Task: estimate the HSE06-D3(BJ)//r²SCAN+rVV10 result for the reaction H* + H* → H2(g) (recombinative desorption) at neighbouring atoms of two dimers in one row (Si-H and Si-H) on Si(001)-(2×1) with no spectator adsorbates around the reaction site (surface supercell of 2.36 nm²) (remark: not checked against measurements; a bare dimer is flat rather than buckled in some state; includes a rearrangement after desorption; the reference surface relaxed to a lower form).
Answer: desorption energy of the gaseous product -0.23 eV

Task: estimate the PBEsol on HSE06 geometries result for the C$_{O}$ defect in monoclinic ZrO$_2$ (charge +3, spin 1/2, on the O site with 3 Zr at a mean 2.09 Å, about C1 symmetry, nucleus: O with 4 Zr at 2.14 to 2.32 Å, 2.56 Å from the atom with the most spin).
Answer: isotropic ¹⁷O hyperfine coupling a -9.15 MHz, axial ¹⁷O hyperfine coupling b (A∥ = a + 2b) -2.85 MHz, quadrupole coupling eQVzz/h of ¹⁷O -0.92 MHz and net spin on the atom (in its Voronoi cell) 0.023 electrons